Computed values

gas-phase reaction Al(CH3)Cl2 → Al(CH3)Cl + Cl / a collision-limit estimate on PBE0-D3(BJ) with Lindemann falloff (remark: not checked against measurements) / lg(k$_{upper}$ / s⁻¹) at 300 °C, 100 Pa of N$_{2}$: -26.9
BH$_{2}$* on B-precovered Mo(110), 23.2 B nm⁻², 1.12 nm² cell / r2SCAN+rVV10//rev-vdW-DF2 (remark: the same calculation in rev-vdW-DF2 missed its lab check on clean surfaces; an adsorbed state may be short-lived) / formation energy ΔE$_{f}$ with respect to gaseous BH$_{3}$ and H$_{2}$: -1.71 eV / change in adsorbate binding energy from the clean surface (positive = weakened, negative = strengthened): 0.95 eV
bare (100)-oriented silicon surface with asymmetric dimers in a primitive (2×2) pattern, surface Si atom (bonded to 3 Si, and to S of the adsorbate; 0.3 Å below the adsorbate-free surface's top heavy atom) beside reacted SOCl2 (split into OS (on Si) and 2 × Cl (on Si)), coverage 0.85 per nm² / HSE06 ΔSCF on r2SCAN+rVV10 geometries (remark: its lab check passed, but had no case like this; other products may be lower) / Si 2p3/2 core-level binding energy (CLBE, from the surface's pre-adsorption vacuum level, aligned to one measured peak): 104.73 eV / Si 2p3/2 binding energy shift relative to the substrate peak: 0.44 eV
gas-phase ion-pair formation e⁻ + BiPh3 → BiPh2⁺ + Ph⁻ + e⁻ / r2SCAN-D4//ωB97X-D3(BJ) (remark: not checked against measurements) / reaction threshold energy from thermochemistry at 0 K: 8.23 eV
gas-phase dissociation AlCl2(NEtMe)⁻ → AlCl2 + NEtMe⁻ / ωB97M-V//ωB97X-D3(BJ) (remark: not checked against measurements) / fragmentation energy at 0 K: 4.04 eV
a-InGaZnO (In:Ga:Zn = 2:1:1), H atom (neighbours In at 1.75 Å (which has 5 O); nearest O at 2.58 and 2.66 Å) at interstitial H (charge -1; as H on metal; nearest metals In at 1.8 Å, Ga at 2.6 Å, Zn at 2.7 Å, Zn at 2.7 Å and In at 2.7 Å) / r²SCAN (remark: such values missed their lab check, which had only other elements; a learned potential made the glass; usually not the lowest form at this charge; includes a lasting rearrangement of the glass) / ²H quadrupolar coupling constant (C_Q): 0.055 MHz / electric field gradient asymmetry parameter: 0.09
exchange reaction Si(CH$_{3}$)$_{3}$(N(CH$_{3}$)$_{2}$) (g) + Zn(C$_{2}$H$_{5}$)$_{2}$ (g) → Si(CH$_{2}$CH$_{3}$)(CH$_{3}$)$_{2}$(N(CH$_{3}$)$_{2}$) (g) + Zn(C$_{2}$H$_{5}$)(CH$_{3}$) (g) / PW6B95-D3(BJ)//ωB97X-D3(BJ) (remark: not checked against measurements) / reaction enthalpy ΔH$_{r}$ (298 K): -10.8 kJ mol⁻¹
In2O3 (Ia-3) with H on 4.17% of the O sites (1.9×10²¹ cm⁻³), periodic array of neutral dopants, at the undoped r2SCAN lattice / r²SCAN (remark: not checked against measurements) / Δ$_{SOC}$(E$_{F}$ − E$_{C}$) for the undoped host with rigid bands at the same electron concentration n: -0.002 eV
the gas-phase dissociative electron attachment e⁻ + InMe(Me-amd) → InMe⁻ + Me-amd, Me-amd: N,N'-dimethylacetamidinato / ωB97M-V//ωB97X-D3(BJ) (remark: not checked against measurements) / reaction threshold energy from thermochemistry at 0 K: 1.83 eV
Cu_2 on TiN(111) with the next N plane completely substituted by F, lowest form found, unreacted with the surface / PBEsol (remark: the same calculation in r2SCAN+rVV10 missed its lab check; an idealized termination) / E$_{b}$/n relative to isolated adatoms (positive = attractive): 1.30 eV / reaction energy for cluster(N) → cluster(N−1) + isolated adatom, all adsorbed: 2.61 eV / E$_{f}$/atom, referenced to the bulk metal: 2.70 eV / E$_{b}$/n relative to isolated gas-phase atoms (positive = bound): 1.37 eV
CH$_{2}$CHC(O)CHC* + O* -> CHCHC(O)CHC* + OH* on Ru (0001) / optB88-vdW//rev-vdW-DF2 (remark: the same calculation in rev-vdW-DF2 missed its lab check) / activation energy E$_{a}$ (reference: reactants adsorbed separately): 1.76 eV
the gas-phase dissociative ionization e⁻ + Si2Cl6 → Si(SiCl3)Cl2⁺ + Cl + 2 e⁻ / B2GP-PLYP-D3(BJ)//ωB97X-D3(BJ) (remark: not checked against measurements) / reaction threshold energy from thermochemistry at 0 K: 12.05 eV
clean Cu(111) vs. methylated amorphous SiO$_{2}$ as a proxy for SiOCH, with Si-CH$_{3}$ and OH densities of 2.8 and 1.4 nm⁻², initial uptake of bis(ethylcyclopentadienyl)ruthenium after the inhibitor 2,2,6,6-tetramethyl-3,5-heptanedione (enol) (100 Pa; a full layer wherever it stays), precursor at 10 Pa / transition-state theory on r2SCAN+rVV10 (no better than guessing on published processes) (remark: this method missed its lab check on sticking probabilities; first steps on ideal surfaces, not a film's selectivity; one patch of a glass that a learned potential made; the limits are for a further step that takes 1 s or no time; the slab may have a lower form; this approach missed its lab check on selectivity; uptake on Cu(111) may be too high; uptake on SiOCH may be too high) / lower bound on the uptake rate on Cu(111) relative to that on SiOCH at 150 °C, as log10: 7.4 / upper estimate of log10 of the uptake rate on Cu(111) relative to SiOCH at 150 °C: 11.3
gaseous TiCl3(NHMe), name: trichloro(methylamido)titanium / ωB97M-V//ωB97X-D3(BJ) / Ti 3d weight in the excess-electron MO of the relaxed anion: 78 % / Cl 3p weight in the excess-electron MO of the relaxed anion: 12 % / contribution from outside the free atoms' occupied shells to the extra electron's orbital in the optimised anion: 8 % / r$_{rms}$ (added-electron orbital, anion at its optimized geometry): 1.3 Å
gas-phase dissociation Mn(allyl)2⁺ (rearranged) → Mn(allyl) + allyl⁺ / ωB97M-V//ωB97X-D3(BJ) (remark: not checked against measurements) / fragmentation energy at 0 K: 4.28 eV
the gas-phase dissociation TMDSO⁺ → CH3SiHOSiH(CH3)2 + CH3⁺, parent molecule: 1,1,3,3-tetramethyldisiloxane / ωB97M-V//ωB97X-D3(BJ) (remark: not checked against measurements) / fragmentation energy at 0 K: 4.39 eV
amorphous InGaZnO4 (cooled at 3 K/ps), Zn atom (bonded to 4 O; 2.99 Å from the defect) at an O vacancy (charge +2; the missing O was bonded to 1 In, 1 Ga and 2 Zn; nearest metals Zn at 2.1 Å, Zn at 2.3 Å, In at 2.5 Å, Zn at 3.0 Å and Ga at 3.1 Å) / HSE06 on r2SCAN geometries (remark: such values missed their lab check; a learned potential made the glass; includes a lasting rearrangement of the glass) / ⁶⁷Zn quadrupolar coupling constant C_Q: -19.9 MHz
N vacancy near the interface of Al$_{0.25}$Ga$_{0.75}$N strained in-plane to the GaN(0001) lattice, 6.2 Å into the GaN from interface 2, the N face, (000-1), of GaN against Al0.25Ga0.75N, at a site bonded to 4 Ga / HSE06 (remark: one site in one model) / net magnetic moment (spin only) in charge state 0: 1 μB / shortest Ga···Ga separation across the vacancy, charge state 0: 2.93 Å / maximum Hirshfeld spin moment on a single atom (Ga), charge state 0: 0.15 μB
antipolar o-HfO$_{2}$ (Pbca) with Sn substituted at 3.12% of the cation sites, stress-free, one quasi-random Hf31SnO64 cell / HSE06 on r2SCAN+rVV10 geometries (remark: not checked against measurements) / energy relative to the polar orthorhombic Pca2_1 phase: -12.3 meV per formula unit
clean Ru(0001) vs. amorphous SiO$_{2}$ with 4.1 OH/nm², initial uptake of tricarbonyl(1,3-cyclohexadiene)ruthenium after the inhibitor acetic acid (100 Pa; a full layer wherever it stays), precursor at 10 Pa / transition-state theory on r2SCAN+rVV10 (no better than guessing on published processes) (remark: this method missed its lab check on sticking probabilities; first steps on ideal surfaces, not a film's selectivity; one patch of a glass that a learned potential made; the slab has a lower form; this approach missed its lab check on selectivity; uptake on Ru(0001) is rough) / log10 uptake rate on Ru(0001) minus log10 uptake rate on SiO$_{2}$ at 150 °C: -13.7 / log10 uptake rate on Ru(0001) minus log10 uptake rate on SiO$_{2}$ at 250 °C: -11.8
W(CH$_{3}$)* + O* -> W(CH$_{2}$)* + OH* on W (110) / rev-vdW-DF2 / C-H bond length in the transition state (breaking bond): 1.67 Å / H–O distance in the transition state, forming bond: 1.16 Å / modulus of the imaginary harmonic frequency of the transition structure on a rigid slab: 1078 cm^-1 / net Bader charge of the adsorbate at the transition state: -1.24 e / change in forward activation energy on including zero-point energy: -0.13 eV
amorphous Al$_{2}$O$_{3}$ with 7.2 OH/nm², Mo(CO)6 adsorbed on a full inhibitor layer of 2,2,6,6-tetramethyl-3,5-heptanedione (enol) (bound by Hthd + OH* → C11H19O2* + H2O; 1.8 per nm²), 1.11 nm² cell / r2SCAN+rVV10 (remark: one patch of a glass that a learned potential made; the slab has a lower form) / nearest-neighbor distance from the molecule's O to inhibitor H: 2.58 Å / precursor Mo height above the top non-hydrogen atom of the undisturbed layer: 2.4 Å / net Bader charge of the adsorbed molecule: -0.02 e
amorphous ternary oxide containing indium and gallium in a mole ratio of 2 to 1, O atom (neighbours Ga at 1.90 Å (which has 5 O), In at 2.03 Å (4 O), In at 2.04 Å (5 O)), defect-free, quenched sample 1 / r²SCAN (remark: not checked against measurements; a learned potential made the glass) / initial-state chemical shift of the O 1s binding energy from its mean in the defect-free film: -0.13 eV
C_Si in NiSi$_{2}$(111) (Si-terminated, top-plane site), C relaxes off the site / r2SCAN+rVV10 on rescaled rev-vdW-DF2 geometries (remark: the same calculation in rev-vdW-DF2 missed its lab check on pure metals; reference state: a whole plane shifted sideways, so it may depend on the slab's size) / segregation energy relative to the equivalent site 4.6 Å below the surface (negative if this site is favored): -0.58 eV
gas-phase dissociation RhMeCl2⁻ → RhMeCl⁻ + Cl / ωB97M-V//ωB97X-D3(BJ) (remark: not checked against measurements) / fragmentation energy at 0 K: 4.12 eV
H$_{4}$P$_{2}$O$_{7}$ molecule in water, singlet, closed by a hydrogen bond from an acidic OH to another of its oxygens, protonated at phosphoryl O ×4; ligand, in any protonation state: pyrophosphate / B3LYP-D4/C-PCM with 12 explicit outer waters (remark: a species often fell apart among outer waters) / mean number of solute–H···OH₂ hydrogen bonds to the outer waters: 4 / average number of solute–outer water hydrogen bonds with the solute as acceptor: 6
gaseous RuH2F, name: fluorodihydridoruthenium / ωB97M-V//ωB97X-D3(BJ) (remark: a species has a lower, rearranged form) / Ru 4d weight in the hole orbital created by vertical ionization: 89 % / F 2p weight in the hole orbital created by vertical ionization: 9 % / RMS radius of the orbital vacated by vertical ionization: 1.1 Å
PbTaSe2 in P-6m2, r2SCAN structure / r2SCAN + Boltzmann transport with a constant mean free path (remark: this method missed its lab check; the lattice has imaginary phonons at 295 K in one or more functionals; so anisotropic that a polycrystal's value can lie far from the mean) / Hall carrier density at 295 K from the absolute value of the average Hall coefficient: 1.36 ×10²² cm⁻³ / Hall mobility per nanometre of carrier mean free path (T = 295 K): 2.36 cm²/Vs
gaseous Zn(C2H5)F, 10 Pa in 100 Pa of N2 / unimolecular rate theory on r2SCAN-D4//PBE0-D3(BJ) (remark: the same calculation in ωB97M-V missed its lab check on main-group rates) / log₁₀ of the overall single-step unimolecular decomposition rate (s⁻¹) at 100 °C: -17.8 / log₁₀ of the overall single-step unimolecular decomposition rate (s⁻¹) at 200 °C: -11.3 / log₁₀ of the overall single-step unimolecular decomposition rate (s⁻¹) at 300 °C: -6.8 / log₁₀ of the overall single-step unimolecular decomposition rate (s⁻¹) at 400 °C: -3.7 / temperature at which the overall one-step unimolecular dissociation rate reaches 0.01 s⁻¹: 470 °C
an interstitial O2 molecule in amorphous In-Zn oxide (In:Zn = 5:1), at a site beside a void where it rests at charge 0 as a triplet O2 molecule, with O bonded to no metal, and O bonded to no metal, Fermi level at the conduction band minimum, against O2 gas / HISS (remark: a learned potential made the glass; not checked against measurements, and a related check on crystals missed; without dispersion; one site in one model) / formation energy at charge 0: 0.60 eV / formation energy at charge -1: 0.04 eV
zinc blende aluminium phosphide, yttrium atom occupying an aluminum lattice site, neutral / HSE06 (partly with r2SCAN force constants) + T-matrix and Boltzmann transport (remark: the same calculation in r2SCAN missed its lab check; from a small supercell, whose images affect the defect strongly) / phonon thermal conductivity at 300 K and a defect density of 1 × 10¹⁷ cm⁻³: 104 W/(m K) / κ$_{ph}$ (T = 300 K, n$_{def}$ = 1 × 10¹⁸ cm⁻³): 98.9 W/(m K) / κ$_{L}$ at 300 K with 1 × 10¹⁹ defects/cm³: 80.1 W/(m K) / κ$_{L}$ at 300 K with 1 × 10²⁰ defects/cm³: 43.3 W/(m K) / κ$_{lat}$(300 K) at a defect concentration of 1×10²¹ cm⁻³: 14.9 W/(m K)
La in place of Hf paired with a vacancy of O at the 180° domain wall on (010) in polar orthorhombic (Pca21) HfO2, with the tetragonal pattern kept and the polar layers in register, charge +1, defect at (0, 0, 0) and (0.25, -0.25, -0.25) of the non-polar parent's cell, 3-fold O site, one defect per 53 Å² of wall, wall moving with oxygen staying in its cation tetrahedron / PBEsol on r2SCAN+rVV10 geometries (remark: not checked against measurements) / total barrier to moving the same area of domain wall with no defect present: 0.234 eV